DFT results

## loss of one O atom from adsorbed MoOBr2 to the Mo(111) surface, leaving MoBr2* and O*
RPBE//rev-vdW-DF2 results
energy barrier for the surface reaction from the adsorbed initial state: 0.55 eV

## non-crystalline Si3N4 with 4.3 surface NH2 and 4.3 surface NH per square nanometer, reaction [C11H19O2]* + MoO2Cl2 → Cl* + [C11H19O2]MoO2Cl at a full inhibitor layer of 2,2,6,6-tetramethyl-3,5-heptanedione (enol) (bound by Hthd + NH2* → C11H19O2* + NH3; 1.7 per nm²), less one molecule per cell,, 1.16 nm² cell, gas at 10 Pa
transition-state theory on optB88-vdW//r2SCAN+rVV10 results
remark: not checked against measurements; its edge-sharing tetrahedra may be unusually reactive; one patch of a glass that a learned potential made; the reference layer relaxed to a lower form; the slab has a lower form; with estimated vibrations
log10 of the net rate per site in s⁻¹ at 250 °C, for this reaction in the absence of competing ones: -15.9
log10 of the net rate per site in s⁻¹ at 400 °C, for this reaction in the absence of competing ones: -12.4
log10 of the net rate per site in s⁻¹ at 550 °C, for this reaction in the absence of competing ones: -10.1

## O vacancy with added S near the amorphous SiO2/amorphous InGaZnO4 interface (model 2), 5.7 Å into the amorphous SiO2 from interface 1
TASK results
remark: one site in one model; one charge is only metastable; the same calculation in HSE06 missed its lab check
(+1/0) charge transition level above the VBM of amorphous InGaZnO4: -0.26 eV

## cubic boron arsenide, Ru on the B site, charge +1, no free-carrier scattering, 1e20 defects/cm³
HSE06 (partly with r2SCAN force constants) + T-matrix and Boltzmann transport results
remark: the same calculation in r2SCAN missed its lab check on dopants that give free carriers; from a small supercell, whose images affect the defect strongly
lattice thermal conductivity κL at 300 K in the mass-only approximation for defect scattering: 176 W/m-K
κ_lat at 300 K with the defect modeled as a pure force-constant perturbation: 210 W/m-K